{"compound": "unsupported 6-cation-layer HfO2 (101) slab cleaved from the tetragonal P42/nmc phase", "system": "hkl for a 3.6 × 3.6 × 5.2 Å cell, adsorbate-free, 2 Hf → Al substitution + 1 O vacancy per 45 Å² cell, Al in cation layer 2 (surface = 1)", "method": "one-shot HSE06 on r2SCAN+rVV10 orbitals and geometries", "remark": "not checked against measurements; the doped film is only metastable", "Al incorporation energy with corundum as the source and monoclinic HfO2 as the sink [eV per Al]": 0.459}
{"compound": "unsupported 6-cation-layer ZrO2 (101) slab cleaved from the tetragonal P42/nmc phase", "system": "indexed on a 3.6 × 3.6 × 5.2 Å cell, bare, doped with 1 Al for Zr and 1 interstitial H per 45 Å² cell, dopants in the second cation layer", "method": "one-shot HSE06 on r2SCAN+rVV10 orbitals and geometries", "remark": "not checked against measurements", "Al dopant formation energy with α-Al2O3 and H2O as sources and monoclinic ZrO2 as sink [eV per Al]": 0.817}